Calculations on the reaction Hf(NMe2)4 → C8H23HfN4* + H* (by C-H scission; Hf(NMe2)4 = tetrakis(dimethylamido)hafnium) at a full inhibitor layer of acetone (bound by acetone → C3H5O* + ½ H2; 4.7 per nm²), less one molecule per cell, on pristine W(110) (1.48 nm² supercell) with optB88-vdW//r²SCAN+rVV10 (remark: not checked against measurements) yield a transition-state energy referenced to the reactants at infinite separation of -0.23 eV, a transition-state energy relative to the adsorbed state of 0.87 eV, a transition-state destabilization by the inhibitor (positive if raised), inhibited minus uninhibited surface at their respective best sites of 2.69 eV and a reaction energy with the products still adsorbed, referenced to the separated reactants of -0.79 eV. Calculations on the reaction [C6H7N]* + HfCl4 → [C6H7N]·HfCl4* at a full inhibitor layer of aniline (bound by aniline → C6H6N* + H*; 1.7 per nm²) on bare a-HfO2 (1.19 nm² supercell) with r²SCAN+rVV10 (remark: an unconfirmed saddle; one patch of a glass that a learned potential made) yield a partial charge of the reacting N atom at the transition state from Bader analysis of -1.20 e. With transition-state theory on optB88-vdW//r²SCAN+rVV10, we obtain for the reaction C2H5S* → C2H5* + S* at a full inhibitor layer of diethyl disulfide (bound by Et2S2 → 2 C2H5S*; 2.5 per nm²) on pristine Ru(0001) (1.57 nm² supercell) (remark: r2SCAN+rVV10 missed its lab check on layers' densities and losses; the loss may only thin the layer; the product can fall back, so it assumes a further step that takes 1 s; the products may lie far above their lowest places; with estimated vibrations) a common logarithm of the net per-site reaction rate in s⁻¹ at 150 °C, competition from other reactions ignored of 0.6, a common logarithm of the net per-site reaction rate in s⁻¹ at 250 °C, competition from other reactions ignored of 0.5, a common logarithm of the net per-site reaction rate in s⁻¹ at 350 °C, competition from other reactions ignored of 0.4 and a common logarithm of the net per-site reaction rate in s⁻¹ at 450 °C, competition from other reactions ignored of 0.3. With r²SCAN+rVV10, we obtain for the reaction C5H13O2Si* + H2O → C5H14O3Si + H* at a full inhibitor layer of trimethoxy(propyl)silane (bound by Si(nPr)(OMe)3 → SiC5H13O2* + CH3O*; 1.7 per nm²) on clean (100)-oriented TiN surface (1.78 nm² supercell) (remark: other bonds change too) a length of the new H-N bond in the product of 1.03 Å. Calculations on the reaction AlHMe2 → AlMe2* + H* (AlHMe2 = hydridodimethylaluminium) at a full inhibitor layer of aniline (bound by aniline → C6H6N* + ½ H2; 5.4 per nm²) on pristine Cu(111) (cell footprint 1.48 nm², gas pressure set to 10 Pa) with transition-state theory on rev-vdW-DF2//r²SCAN+rVV10 (remark: not checked against measurements; a lower path may exist; an inhibitor lifts off the surface, over an unknown barrier; from a constrained structure, not a true saddle; includes a rearrangement of the surface; the inhibitors move aside, over an unknown barrier; the top may be a constrained point on the way into the layer; with estimated vibrations) yield an activation energy of the reaction from the adsorbed state, from the local Arrhenius slope at 250 °C of 0.57 eV, a log10 of the surface reaction rate constant relative to the adsorbed state, k in s⁻¹, T = 250 °C of 7.5 and a log10 of the reaction probability per surface collision at 250 °C of -6.0. Calculations on MoCl5 adsorbed on a full inhibitor layer of benzoic acid (bound by PhCOOH + OH* → C7H5O2* + H2O; 3.4 per nm²) on a-SiO2 with a surface OH coverage of 4.1 per nm² (cell footprint 1.45 nm², gas pressure set to 10 Pa) with transition-state theory on optB88-vdW//r²SCAN+rVV10 (remark: not checked against measurements; one patch of a glass that a learned potential made; the slab has a lower form; with estimated vibrations) yield a lg θeq for molecular adsorption at 400 °C, with no reactions considered of -6.9. With transition-state theory on optB88-vdW//r²SCAN+rVV10, we obtain for tetrakis(dimethylamido)hafnium adsorbed on a full inhibitor layer of butanethiol (bound by BuSH → C4H9S* + ½ H2; 5.0 per nm²), less one molecule per cell, on Mo(110) with a (2×1) overlayer of 0.5 ML O in threefold hollow sites (1.82 nm² supercell) (remark: not checked against measurements; the reference layer relaxed to a lower form; with estimated vibrations) a decadic logarithm of the molecular desorption rate constant in s⁻¹ at 150 °C of 9.2, a decadic logarithm of the molecular desorption rate constant in s⁻¹ at 250 °C of 11.1 and a decadic logarithm of the molecular desorption rate constant in s⁻¹ at 350 °C of 12.4. With transition-state theory on r²SCAN+rVV10, we obtain for RuO4 adsorbed on β-phase Si3N4 (0001) facet with areal densities [Cl] = 6.0 nm⁻² and [NH] = 6.0 nm⁻² (cell footprint 1.50 nm², gas pressure set to 10 Pa) (remark: not checked against measurements) a lg θeq for molecular adsorption at 250 °C, with no reactions considered of -9.0.